First-principles data

We ran r²SCAN on La2Mg4PtCu in Amm2 and found that its compression modulus is 56 GPa.
When As1 Sb1 Sr2 Zn1 in P2_1/m, #11 is calculated with r2SCAN+rVV10, the compression modulus is 36 GPa.